r2SCAN predicts that Mn2PtTa [P4/mmm] has a ρλ product along the least favorable axis of 19.3 ×10⁻¹⁶ Ω m² and a spin polarization of the current of -54 %.
r2SCAN gives LiEu2(CN2)Br3 [Fd-3m] a total magnetic moment per atom of 1.56 Bohr magnetons per atom.
r2SCAN predicts that La4Ag3In [R-3m] has a mean ε2 over 800–2500 nm (interband only, no Drude term) of 33.
r2SCAN shifted to the HSE06 gap gives Ag2BaO4 [I41/a] a RI (long-wavelength limit) of 2.49, an ε_∞ of 6.22, a RI at 589 nm of 2.76, a long-wavelength Δn of 0.404, a birefringence at 589 nm of 0.534 and a lowest photon energy with direct absorption coefficient α_dir ≥ 1 μm⁻¹ of 2.52 eV.
r2SCAN gives CaGeSi [R-3m] a plasma energy ħω_p of 1.94 eV, a v_F,rms of 4.33 ×10⁵ m/s, a resistivity–mean free path product (ρλ) of 65.5 ×10⁻¹⁶ Ω m², a lowest Drude plasma frequency of 1.67 eV, a largest principal plasma frequency of 2.39 eV and a ρ_0λ along the best axis of 52.6 ×10⁻¹⁶ Ω m².
r2SCAN+rVV10 shifted to the HSE06 gap gives Al2BaTe4 [I4/m] a RI (long-wavelength limit) of 2.61, an ε_∞ of 6.80, a RI at 589 nm of 2.85, a long-wavelength Δn of 0.128, a birefringence at 589 nm of 0.176 and a lowest photon energy with direct absorption coefficient α_dir ≥ 1 μm⁻¹ of 2.94 eV.
r2SCAN+rVV10 gives C14H17BrCl2N2S [P-1] a mean Bader charge on carbon atoms of 0.10 e, a mean Bader charge on hydrogen atoms of 0.12 e, a mean Bader charge on nitrogen atoms of -1.32 e, a mean Bader charge on sulfur atoms of 0.37 e, a mean Bader charge on bromine atoms of -0.75 e and a mean Bader charge on chlorine atoms of -0.25 e.
r2SCAN predicts that CuPd2Pt7Sb2 [Cmmm] has a g(E_F) of 0.65 per eV per atom.
r2SCAN shifted to the HSE06 gap gives Ca3O18Sc2Se6 [R-3c] a RI (long-wavelength limit) of 1.83, an ε_∞ of 3.34, a RI at 589 nm of 1.86, a long-wavelength Δn of 0.106, a birefringence at 589 nm of 0.113 and an Abbe no. of 38.
r2SCAN predicts that Cu2Pd [C2/m] has a stiffness matrix element C46 of -11.7 GPa.
r2SCAN gives CoIrV2 [P4/mmm] a B of 236 GPa.
HSE06 predicts that C12H6O4S4 [P21/c] has a theoretical direct band gap of 1.95 eV and a theoretical band gap in the presence of spin-orbit coupling of 1.73 eV.